At the GGA-PBEsol level, thortveitite-type Mg$_2$P$_2$O$_7$ ((001) in-plane biaxial strain of +1.6%) shows a distance from P to its farthest first-shell neighbor of 1.585 Å and a strain along the (001) plane normal of -1.365 %.
According to GGA-PBEsol, GaAl$_2$PAs$_2$ [Cm] ((001) in-plane biaxial strain of -1.5%) has a distance from P to its farthest first-shell neighbor of 2.370 Å and a strain along the (001) plane normal of 1.214 %.